When the MgCdTe$_{2}$ (11$\bar{2}$0) surface (space group R3m, No. 160) (terminated by MgCdTe$_{2}$ over MgCdTe$_{2}$, from the bulk band edges) is calculated with HSE, the electron affinity is 3.75 eV. When the ZrSnF$_{6}$ (011) surface (space group P2/c, No. 13) (terminated by F over F and ZrF, from the bulk band edges) is calculated with r²SCAN+rVV10, the electron affinity is 3.26 eV. When the (11-20) surface of Gd6MoO12 (space group R-3) (ending in Gd over O, from the bulk band edges) is calculated with HSE, the electron affinity is 1.16 eV. We ran r²SCAN on the Na$_{3}$La$_{9}$O$_{3}$(BO$_{3}$)$_{8}$ (10$\bar{1}$2) surface (space group P$\bar{6}$2m, No. 189) (terminated by O (out of O$_{2}$B) over half a plane of O, LaO, OB (out of O$_{2}$B) and NaLaO$_{4}$B$_{2}$, from the bulk band edges) and found that its electron affinity is 1.02 eV. We ran HSE on the Ag$_{2}$In$_{2}$Se$_{3}$S (20$\bar{1}$) surface (space group C2, No. 5) (terminated by Se over In, Se and In, from the bulk band edges) and found that its electron affinity is 4.96 eV. When the (110) surface of Zn8TeSe7 (space group F-43m) (ending in Zn4TeSe3 over Zn4Se4, from the bulk band edges) is calculated with r²SCAN, the electron affinity is 4.17 eV. When the (111) surface of MgCo2S4 (space group Fd-3m) (ending in half a plane of Co over Mg, from the bulk band edges) is calculated with HSE, the electron affinity is 2.64 eV. When the (20-1) surface of N-Nb2O5 (space group C2/m) (ending in O (out of NbO) over Nb (out of NbO2), 2 O (out of NbO2), Nb (out of NbO) and 2 O, from the bulk band edges) is calculated with HSE, the electron affinity is 3.87 eV. In experiments on Nb2O5 (phase not stated), the electron affinity is 4.33 eV. We ran HSE on the (110) surface of Mg6Ge2Si (space group Immm) (ending in 3 Mg over Ge2Si, from the bulk band edges) and found that its electron affinity is 2.80 eV. When the AgPdZr$_{2}$F$_{11}$ (11$\bar{1}$) surface (space group C2/m, No. 12) (terminated by F over AgF and F, from the bulk band edges) is calculated with r²SCAN, the electron affinity is 4.79 eV. When the (010) surface of Y3GaS6 (space group Cmc21) (ending in 2 S over S, from the bulk band edges) is calculated with r²SCAN, the electron affinity is 4.63 eV. We ran r²SCAN on the (010) surface of Ca2Mg2As3 (space group C2/m) (ending in Ca2Mg2As3 over Ca2Mg2As3, from the bulk band edges) and found that its electron affinity is 3.33 eV. When the Cu$_{2}$Fe$_{2}$Ge$_{4}$O$_{13}$ (100) surface (space group P2$_{1}$/m, No. 11) (terminated by O over half a plane of Ge, 2 O, half a plane of Ge, half a plane of Ge and Ge, from the bulk band edges) is calculated with r²SCAN+U, the electron affinity is 5.33 eV. We ran r²SCAN on the monoclinic PrSc$_{3}$(BO$_{3}$)$_{4}$ (001) surface (terminated by 2 O over Sc, from the bulk band edges) (remark: 4f levels left out) and found that its electron affinity is 2.14 eV. We ran HSE on the (100) surface of BaMnB2O5 (space group P21/c) (ending in O over Ba, from the bulk band edges) and found that its electron affinity is -0.30 eV. We ran r²SCAN on the Cu$_{2}$HgSiSeS$_{3}$ (010) surface (space group Cm, No. 8) (terminated by Cu over S, from the bulk band edges) and found that its electron affinity is 4.95 eV. When the MnMoTeO$_{6}$ (013) surface (space group P2$_{1}$2$_{1}$2, No. 18) (terminated by half a plane of O over half a plane of Te, O (out of MnO$_{2}$), half a plane of O, Mo, half a plane of O, half a plane of O, half a plane of O, MnO (out of MnO$_{2}$), half a plane of Te, MnO$_{2}$, half a plane of O and Mo, from the bulk band edges) is calculated with HSE, the electron affinity is 3.46 eV. We ran r²SCAN+rVV10 on the (111) surface of La3SbSe6 (space group Cmc21) (ending in Sb over 2 Se, from the bulk band edges) and found that its electron affinity is 3.85 eV. When the SrMn$_{2}$(PO$_{4}$)$_{2}$ (100) surface (space group P$\bar{1}$, No. 2) (terminated by Sr over Mn, from the bulk band edges) is calculated with r²SCAN+U, the electron affinity is 1.46 eV. We ran r²SCAN on the Cu$_{2}$CdSiSe$_{4}$ (103) surface (space group I$\bar{4}$2m, No. 121) (terminated by Se over Si, from the bulk band edges) and found that its electron affinity is 4.44 eV. We ran r²SCAN on the (100) surface of ScGaO3 (space group C2/c) (ending in Ga over O, from the bulk band edges) and found that its electron affinity is 3.75 eV. We ran r²SCAN+rVV10 on the (110) surface of Rb2CdCl4 (space group I4/mmm) (ending in half a plane of Cl over Rb2CdCl2, from the bulk band edges) and found that its electron affinity is 3.65 eV. When the (11-1) surface of As4Se2S3 (space group C2/c) (ending in Se over As, from the bulk band edges) is calculated with r²SCAN+rVV10, the electron affinity is 4.42 eV. We ran r²SCAN on the (001) surface of SrCa(O2)2 (space group C2/m) (ending in O over Sr, from the bulk band edges) and found that its electron affinity is 1.41 eV.